Compound  System  Functional  Remark  Onset of the O K-edge absorption (where the cross-section reaches 0.25 Mb) [eV]  Centroid of the O K-edge absorption (over 528 to 548 eV) [eV]  Peak energy of the O K-edge absorption (1st of 4 peaks) [eV]  Peak energy of the O K-edge absorption (2nd of 4 peaks) [eV]  Peak energy of the O K-edge absorption (3rd of 4 peaks) [eV]  Peak energy of the O K-edge absorption (4th of 4 peaks) [eV]
low-density non-crystalline InGaZnO$_{4}$ (mass density 5.53 g/cm³)  O atom (neighbours Ga at 1.85 Å (which has 4 O), In at 2.08 Å (5 O), In at 2.09 Å (5 O)), quenched sample no. 3, free of defects, convolved with a 1 eV broadening function, energies calibrated on the observed peak of ZnO  r²SCAN with half a core hole  such values missed their lab check; a learned potential made the glass  531.67  538.96  534.8  537.2  538.7  544.0